Crystal, Space group, Functional, E_form [eV per atom], experimental value
In3O2(OH)4F, "P21/m, No. 11", HSE06+D3, -1.54, -
Na8Mg9Al6SiP16, "P1, No. 1", r2SCAN, -0.77, -
NaBa2BiTe, "P4/nmm, No. 129", r2SCAN+rVV10, -1.39, -
Mg3HgSe3S, R3m, r2SCAN+rVV10, -1.17, -
ZnO, F-43m, r2SCAN, -1.63, ZnO (P63mc): formation enthalpy -348 kJ/mol (298 K)
BaAg, "Cmcm, No. 63", r2SCAN+rVV10, -0.23, -
chalcopyrite GaAlN2, -, r2SCAN+rVV10, -1.18, -
CaPbMg14Te16, "Pmm2, No. 25", r2SCAN, -1.03, -
Y2W3O12, C2/c, r2SCAN+U, -2.81, Y2W3O12 (Pbcn): formation enthalpy -4740 kJ/mol
H6Si4O5, "P321, No. 150", r2SCAN+D4, -1.47, -
Sr2Ag3Se4, "P-3m1, No. 164", r2SCAN, -1.04, -
Ba4Sc3TcO12, "R-3m, No. 166", r2SCAN, -3.10, -
LiAsTeO6, "P312, No. 149", r2SCAN+rVV10, -1.43, -
Co4Ni5Zn, Cmmm, r2SCAN, -0.04, -
Ba2Mg2Zn2B3As4N3, "P-1, No. 2", r2SCAN, -1.09, -
NaNbN2, "C2/c, No. 15", r2SCAN, -1.00, -